Simulation summary

When a Si atom (in Cl3Si; bonded to 3 Cl, and to Si of the surface) of reacted SiCl4 (split into Cl3Si (on Si) and Cl (on Si)) on clean Si(111) 2×2, adatom/rest-atom reconstructed (surface coverage 0.65 nm⁻²) is calculated with PBEsol ΔSCF on r²SCAN+rVV10 geometries (remark: its lab check passed, but had no case like this; the real surface's full reconstruction is left out; other products may be lower), the BE(Si 2p3/2) relative to E_vac of the surface prior to adsorption (single-line experimental calibration) is 107.11 eV and the EB(Si 2p3/2) − EB(substrate Si 2p3/2) is 2.89 eV.